HISS run on Y₃PTe₂, (10-10) film, ~11 Å thick, indexed on the ordered crystal's axes, outermost Te replaced by Se finished: density of states within about 0.2 eV of the Fermi level = 0.437 states/eV per atom
hybrid DFT (HSE06) run on tetragonal CoAgCu₄(110) slab [P4mm, #99], 5.5 Å slab finished: work function = 4.3 eV
DFT (r2SCAN) run on rhombohedral BaSrPtZn(112̄0) slab [R3m, #160], 6.7 Å slab finished: work function = 2.7 eV
SevenNet-l3i5 (machine-learned potential) run on trigonal BaV₂CoO₈ [P3̄, #147] finished: volume = 16 Å³/atom
hybrid DFT (HSE06) run on orthorhombic Mg₂Cd₂S₃Se [Cmmm, #65], neutral H interstitial, 32 atoms per supercell finished: theoretical widest gap near the Fermi level = 0.841 eV, theoretical gap between filled and empty levels = 0.000 eV
r2SCAN+D3(BJ) run on rhombohedral Po₃Bi₂ [R3̄m, #166], sheet, N = 2 layers finished: cleavage energy = 0.4 J/m2
optB88-vdW run on tetragonal Mg₄In₂N [I4₁/amd, #141], neutral Mg vacancy (11-fold site), 28-atom simulation cell, with respect to the elemental phases (remark: doubtful: it includes the strain energy of another functional's geometry) finished: formation energy = 1.1 eV
DFT-LDA run on orthorhombic Co₅B₂Si [Fmmm, #69], neutral B on the Co site (4-fold site), 32 atoms per supercell finished: density of states within about 0.4 eV of the Fermi level = 1.005 states/eV per atom, spin polarisation near the Fermi level = -4.98 %, net spin moment of the cell = 1.637 μB, largest spin moment on one atom = 0.324 μB